DFT results

[r2SCAN meta-GGA] Zr4SiN2 [No. 63], neutral vacancy on the N sublattice (V_N): vacancy-induced Δμ_tot = 0.00 μ_B
[r2SCAN meta-GGA] Sc7HfAg4Ga4 intermetallic [No. 215], neutral vacancy on the Ga sublattice (V_Ga): vacancy-induced Δμ_tot = 0.43 μ_B
[r2SCAN meta-GGA] Ba2PbZrO6 (barium lead zirconium oxide) [No. 148], neutral vacancy on the O sublattice (V_O): vacancy-induced Δμ_tot = 0.00 μ_B
[r2SCAN+rVV10] LiIn5Se8 (lithium indium selenide) [No. 212], neutral vacancy on the In sublattice (V_In): vacancy-induced Δμ_tot = 1 μ_B
[r2SCAN meta-GGA] α-Li3BN2, neutral vacancy on the B sublattice (V_B): vacancy-induced Δμ_tot = 1 μ_B
[r2SCAN meta-GGA] CoPt2Al6 [Immm], neutral Co vacancy: vacancy-induced Δμ_tot = 0.00 μ_B
[HSE06 hybrid DFT] AgTaSiO5 [No. 15], neutral vacancy on the O sublattice (V_O): vacancy-induced Δμ_tot = 0.00 μ_B
[r2SCAN+rVV10] CdSc2Te4 (cadmium scandium telluride) [No. 227], neutral vacancy on the Cd sublattice (V_Cd): vacancy-induced Δμ_tot = 0.00 μ_B
[r2SCAN meta-GGA] BaIrZn2 [Cmcm], neutral Ba vacancy: vacancy-induced Δμ_tot = 0.00 μ_B
[r2SCAN+rVV10] Mg6Ga2As2Se5 [R-3m], neutral Se vacancy: vacancy-induced Δμ_tot = 0.00 μ_B
[r2SCANh] Ca15PoS14 [No. 71], neutral vacancy on the S sublattice (V_S): vacancy-induced Δμ_tot = 0.00 μ_B
[r2SCAN meta-GGA] KCdAlP2 (potassium cadmium aluminum phosphide) [No. 10], neutral vacancy on the Cd sublattice (V_Cd): vacancy-induced Δμ_tot = 0.00 μ_B
[r2SCAN meta-GGA] Ni2Si3 [P63/mmc], neutral Ni vacancy: vacancy-induced Δμ_tot = 0.00 μ_B
[r2SCAN meta-GGA] KNa2Cu2AgP2 [P2/c], neutral Cu vacancy: vacancy-induced Δμ_tot = 0.64 μ_B
[r2SCAN meta-GGA] NaHf4N5 [Immm], neutral N vacancy: vacancy-induced Δμ_tot = 0.00 μ_B
[HSE06 hybrid DFT] Sr3ZnTe4 (strontium zinc telluride) [No. 114], neutral vacancy on the Te sublattice (V_Te): vacancy-induced Δμ_tot = 0.00 μ_B
[r2SCAN meta-GGA] LiFePt2 intermetallic [No. 123], neutral vacancy on the Fe sublattice (V_Fe): vacancy-induced Δμ_tot = -3.35 μ_B
[r2SCAN meta-GGA] ordered CuW0.5Mo0.5O4 [No. 1], neutral vacancy on the O sublattice (V_O): vacancy-induced Δμ_tot = 0.94 μ_B
[r2SCAN meta-GGA] LiB3N [P-3m1], neutral N vacancy: vacancy-induced Δμ_tot = 1 μ_B
[r2SCAN meta-GGA] Ca2AgSi2 (calcium silver silicide) [No. 12], neutral vacancy on the Ca sublattice (V_Ca): vacancy-induced Δμ_tot = 0.00 μ_B
[r2SCAN+rVV10] NaSr2NiCl3 (sodium strontium nickel chloride) [No. 123], neutral vacancy on the Cl sublattice (V_Cl): vacancy-induced Δμ_tot = 1 μ_B
[r2SCAN meta-GGA] CuZrTaS5 [Cmc21], neutral Cu vacancy: vacancy-induced Δμ_tot = 0.00 μ_B
[r2SCAN+rVV10] KYTe2 [R-3m], neutral Te vacancy: vacancy-induced Δμ_tot = 0.00 μ_B
[r2SCAN+rVV10] ordered Mg0.25Cd0.5Zn0.25Te [No. 121], neutral vacancy on the Te sublattice (V_Te): vacancy-induced Δμ_tot = 0.00 μ_B